* Cu2CaO2 (I41/amd), (100) surface: r²SCAN+U+rVV10 surface energy 0.91 J/m2
* Pb4SeCl6 (Cm): DFT-HSE06 calculated band gap 2.85 eV
* dittmarite-type KMnPO4·H2O: r²SCAN+U+rVV10 volume 11.3 Å³/atom
* Al2Cu2Te3S (C2): derived from HSE06, and from the study of doping limits (r²SCAN+rVV10, against HSE06's band edges) span between the two doping limits 1.06 eV
* Fe3Ta4 (P6/mmm): r²SCAN+rVV10 shear modulus 110 GPa, Young's modulus 280 GPa
* HgMgSe2 (Pmn21), neutral vacant Hg site (Va_Hg): DFT-r2SCAN change of the net moment by a vacancy 0.00 μB
* Fe5Ge (C2/m): DFT-r2SCAN volume 11.9 Å³/atom
* MoRh15Co8S32 (R-3m): DFT-r2SCAN (remark: the magnetic order is undecided) largest atomic moment 2.13 μB, magnetisation 0.04 T
* Zr4SiC2 (Cmcm): r²SCAN+rVV10 net magnetic moment 0.00 μB/atom
* LaLiSe2 (R-3m): DFT-r2SCAN formation energy -1.97 eV/atom
* Zn7SrO8 (P3m1): DFT-HSE06 formation energy -1.64 eV/atom
* La3AgGeS7 (P63): DFT-HSE06 formation energy -1.71 eV/atom
* scheelite-type RbTcO4 (I41/a): HSEsol net magnetic moment 0.00 μB/atom
* Sn2RhLa3 (Pnma): r²SCAN+rVV10 volume 29.4 Å³/atom
* Rh2O3(II)-type diindium trioxide: the study of doping limits (r²SCAN, against HSE06's band edges) n-type doping limit below the conduction-band bottom -2.15 eV, p-type doping limit above the valence-band top 1.22 eV, lower doping limit -2.15 eV
* AlMgCa (Imma): DFT-r2SCAN net magnetic moment 0.00 μB/atom
* MgSr (Pm-3m): r²SCAN+rVV10 shear modulus 13 GPa, Young's modulus 32 GPa
* MgMo2O7 (P21/c): DFT-HSE06 (remark: without LO-TO splitting) highest zone-center phonon frequency 1064 cm-1
* tricopper silicide (Cu3Si) (P63/mmc), (11-20) surface: DFT-r2SCAN surface energy 1.32 J/m2
* Ba5Si8O21 (C2/c), N on O's site: r²SCAN, against HSE06's band edges defect's donor level, below the conduction-band bottom 5.62 eV, depth of N's deepest level 2.18 eV, defect's acceptor level, above the valence-band top 2.18 eV
* AlGa2InO6 (C2/c): r²SCAN+rVV10 bulk modulus 186 GPa
* Pb2Sb2Te5 (P-3m1): r²SCAN+rVV10 net magnetic moment 0.00 μB/atom
* Sn3Zn2O8 (C2/m): DFT-HSE06 calculated band gap 3.13 eV
* ZnCdLi2P2 (R3m), (01-18) surface: DFT-r2SCAN surface energy 0.65 J/m2